First-principles data

crystal	symmetry	theory	result
NbCu4	I4/m	LDA (VWN)	near-Fermi-level density of states (DOS, window half-width ≈ 0.2 eV) 0.659 states/eV per atom
Mg3Sc4Rh	P4/mmm	DFT-PBEsol	near-Fermi-level density of states (DOS, window half-width ≈ 0.2 eV) 0.991 states/eV per atom; G_Hill 22.00 GPa; Hill Young's modulus EH 58.46 GPa; elastic stiffness constant C11 86.87 GPa; elastic stiffness constant C12 53.24 GPa; elastic stiffness constant C13 54.27 GPa
cadmium tin antimonide (Cd4SnSb)	P4/mmm	vdW-DF2	near-Fermi-level density of states (DOS, window half-width ≈ 0.2 eV) 0.523 states/eV per atom
intermetallic Zr3FeZn2	P4/mmm	DFT-PBEsol	near-Fermi-level density of states (DOS, window half-width ≈ 0.2 eV) 0.583 states/eV per atom; spin polarisation near the Fermi level 13.28 %; G_Hill 35.16 GPa; Hill Young's modulus EH 96.55 GPa; elastic stiffness constant C11 180.2 GPa; elastic stiffness constant C12 103.7 GPa
intermetallic Cu2IrAg	Pmmm	DFT (r2SCAN)	near-Fermi-level density of states (DOS, window half-width ≈ 0.2 eV) 0.822 states/eV per atom; average vF 3.835 10⁵ m/s; ħω_p (directional average) 5.684 eV; direction-averaged ρλ 7.611 10⁻¹⁶ Ω m²
TiW4	R-3m	WC	near-Fermi-level density of states (DOS, window half-width ≈ 0.2 eV) 0.443 states/eV per atom
intermetallic Pt2Pd2Mg	Immm	r²SCAN+D3(BJ)	near-Fermi-level density of states (DOS, window half-width ≈ 0.2 eV) 0.874 states/eV per atom
lanthanum silver copper silicide (La2AgCuSi2)	P-6m2	hybrid DFT (HSE06)	near-Fermi-level density of states (DOS, window half-width ≈ 0.2 eV) 0.188 states/eV per atom; G_Hill 50.73 GPa; Hill Young's modulus EH 126.0 GPa; elastic stiffness constant C11 166.1 GPa; elastic stiffness constant C12 52.41 GPa; elastic stiffness constant C13 48.35 GPa
Ti4S3O3	C2	BLYP	near-Fermi-level density of states (DOS, window half-width ≈ 0.2 eV) 0.607 states/eV per atom; spin polarisation near the Fermi level -16.27 %; largest local magnetic moment (spin contribution) 0.296 μ_B
intermetallic BaRh2Sn	R-3m	DFT (r2SCAN)	near-Fermi-level density of states (DOS, window half-width ≈ 0.2 eV) 0.673 states/eV per atom; average vF 4.518 10⁵ m/s
V6Pd2CuAu	Amm2	hybrid DFT (HSE06)	near-Fermi-level density of states (DOS, window half-width ≈ 0.2 eV) 0.547 states/eV per atom
PbGe2Si5	P3m1	hybrid DFT (HSE06)	near-Fermi-level density of states (DOS, window half-width ≈ 0.2 eV) 0.142 states/eV per atom; G_Hill 43.18 GPa; Hill Young's modulus EH 108.9 GPa; elastic stiffness constant C11 136.2 GPa; elastic stiffness constant C12 54.59 GPa; elastic stiffness constant C13 35.13 GPa